First-principles data

When MoCoSi (space group F-43m) is calculated with DFT-PBEsol (remark: doubtful), the density of states within about 0.4 eV of the Fermi level is 1.066 states/eV per atom and the spin polarisation near the Fermi level is 22.08 %.

We ran DFT-PBE on the (001) surface of pyrite-type OsS2 (space group Pa-3) (8.5 Å film) and found that its electron affinity is 4.38 eV.

When MgSiO3 (space group R3c) is calculated with DFT-PBE, the mean electron effective mass is 0.43 electron masses.

We ran DFT-PBE on a two-dimensional structure of CdI2-type HfS2 (2-layer) and found that its calculated smallest direct gap is 2.065 eV.

We ran revPBE on SnSi5(11-20) (space group P3m1) (slab thickness 7.9 Å, H-passivated) and found that its ionization potential is 4.62 eV.

When a Cd-for-Al substitution (4-fold site) in Pt2TiAl6 (space group C2/m) (1 out of 24) is calculated with DFT-PBE, the substitution energy is 1.36 eV.

When a neutral missing Sc atom (site 1 of 4) in ordered Sc0.75In0.25N (space group C2/m) (32-atom supercell) is calculated with DFT-PBE, the mean outward shift of the defect site's first shell of neighbours is 0.164 Å and the largest shift of a host atom is 0.193 Å.

When MgSnN2(11-20) (space group R3m) (6.7 Å thin film) is calculated with DFT-PBE, the ionization potential is 4.77 eV.

When a Bi-for-Ru substitution in cubic RuTe2 (1 out of 8) is calculated with DFT-r2SCAN (remark: doubtful: it includes the strain energy of another functional's geometry), the substitution energy is 2.75 eV.

We ran PET-MAD-S 1.6 (machine-learned potential) on an Al-for-Mg substitution (site 1 of 3) in CaMg7Si4 (space group P-43m) (1 out of 14) and found that its substitution energy is 0.82 eV.

When a sheet of HfSTe (space group P3m1) (2 layers) is calculated with PBE+D3(BJ) (remark: doubtful), the work function is 4.79 eV.

We ran PET-MAD-S 1.6 (machine-learned potential) on a neutral missing B atom in AlB2-type TiB2 (B-rich limit, 24-atom supercell) and found that its formation energy is 2.85 eV.

When Pb3Sn2Se2Te3(010) (space group Imm2) (12.5 Å thin film) is calculated with SCAN, the ionization potential is 4.17 eV.

When Zr8SiCN6 (space group C2/m) is calculated with DFT-r2SCAN, the mean distance from C to its 6 nearest neighbours is 2.342 Å and the mean distance from Si to its 6 nearest neighbours is 2.491 Å.

We ran MACE-MPA-0 (machine-learned potential) on a neutral H interstitial in MgZnO2 (space group R-3m) (28-atom cell, from the pure elements) and found that its formation energy is 1.61 eV.

We ran DFT-r2SCAN on LaMn2Si2(101) (space group I4/mmm) (11.1 Å thin film) (remark: doubtful: it includes the strain energy of another functional's geometry) and found that its surface energy is 1.52 J/m².